First-principles data

H2BiSbS4 [Cm] by rVV10 -> average Sb nearest-neighbor distance 2.505 Å, average Bi nearest-neighbor distance 2.674 Å